Calculations on Ta4Nb4Ru in I4/mmm with r2SCAN yield a heat of formation of -0.11 eV per atom.
With vdW-DF-cx, we obtain for niobia in C2/m, no. 12 (remark: doubtful: it relaxed to a cell whose proportions differ from the given one's by over 8%) a heat of formation of -2.69 eV per atom. Measurements on Nb2O5 (phase not stated) find a formation enthalpy of -2.8181 eV/atom.
Calculations on the Ti-In compound TiIn2 in Cmmm, no. 65 with PBEsol yield a heat of formation of -0.14 eV per atom.
With PBEsol, we obtain for KHBr2 in P63/mmc, no. 194 a heat of formation of -1.13 eV per atom.
Calculations on the Sc-Zr-In compound ScZr4In5 in P4/mmm, no. 123 with vdW-DF3-opt2 (remark: doubtful: it includes the strain energy of another functional's geometry) yield a heat of formation of -0.37 eV per atom.
Calculations on the Hf-Ni-Ag compound Hf2NiAg3 in P4mm, no. 99 with HSE06 (remark: doubtful: it includes the strain energy of another functional's geometry) yield a heat of formation of -0.09 eV per atom.
With PBEsol, we obtain for La6GeTe5 in C2/m a heat of formation of -1.52 eV per atom.
With vdW-DF-cx, we obtain for cobalt nickel palladium silicide (Co2Ni2PdSi10) in Imm2, no. 44 (remark: doubtful: it includes the strain energy of another functional's geometry) a heat of formation of -0.38 eV per atom.
With optPBE-vdW, we obtain for Pd2Ge3 in Pnma (remark: doubtful: it includes the strain energy of another functional's geometry) a heat of formation of -0.26 eV per atom.
With r2SCAN, we obtain for Sb3AsAg4Se8 in R-3m, no. 166 a heat of formation of -0.17 eV per atom.
Calculations on BaAg2GeSe2S2 in Fmm2, no. 42 with SevenNet-l3i5 (machine-learned potential) yield a heat of formation of -0.75 eV per atom.
With HSE06+D3(BJ), we obtain for HfZrTaSe6 in R3 (remark: doubtful: it includes the strain energy of another functional's geometry) a heat of formation of -1.28 eV per atom.
Calculations on Ba2La6Te3S5 in Imm2, no. 44 with PBEsol yield a heat of formation of -1.86 eV per atom.
With r2SCAN, we obtain for the Ti-Nb-Al-Pt compound TiNbAl3Pt3 in Pmm2, no. 25 a heat of formation of -0.71 eV per atom.
Calculations on Bi4SSe5 in Cm with LDA (remark: doubtful: it includes the strain energy of another functional's geometry) yield a heat of formation of -0.36 eV per atom.
Calculations on the Ag-Cu compound AgCu5 in P4/mmm, no. 123 with MACE-MPA-0 (machine-learned potential) yield a heat of formation of 0.05 eV per atom.